Simulation summary

compound & symmetry & case & theory & remark & result \\
\hline
gas-phase reaction TeH(nPr) → TeH + nPr & - & - & PBE0-D3(BJ) & spin-orbit coupling is treated only roughly & bond dissociation enthalpy at 298 K 211.5 kJ mol⁻¹; reaction entropy at 298 K and 1 bar 158 J/(mol K) \\
ZB GaAs & - & Si$_{Ga}$-V$_{Ga}$, charge -2, atom: As with 1 Si at 2.36 Å and 2 Ga at 2.46 Å, 2.3 Å from the defect & r2SCAN & - & net Bader charge on As in the ground state -0.58 e; Δq$_{Bader}$(As) relative to the pristine bulk 0.09 e \\
initially bare GaN(10-10), after adsorbing 12.2 F per nm² & - & reaction 1/2 F2(g) → F(surface), 0.99 nm² cell & HSE06//r²SCAN+rVV10 & not checked against measurements; a rebuilt layer, which a real surface needn't reach & mean differential reaction energy over the range from zero to this coverage -3.15 eV; avg. reaction energy, initial coverage 6.1 nm⁻², final coverage as stated -3.13 eV \\
ordered Hf$_{0.5}$Zr$_{0.5}$O$_2$ & Pc, No. 7 & C$_{O}$-H$_{i}$, polar orthorhombic phase, Hf and Zr in alternate (001) planes, charge 0, spin 1/2, on the O site with 2 Hf and 1 Zr at a mean 2.11 Å, about C1 symmetry, nucleus: O with 2 Hf at 2.04 to 2.19 Å and 1 Zr at 2.14 Å, 2.63 Å from the atom with the most spin & r²SCAN on HSE06 geometries & this charge is never the stable one; in a test radical the isotropic part was over 25% off the all-electron value & isotropic ¹⁷O hyperfine constant A$_{iso}$ -23.3 MHz; ¹⁷O anisotropic HFCC A$_{aniso}$ (A∥ = A$_{iso}$ + 2A_aniso) -9.28 MHz \\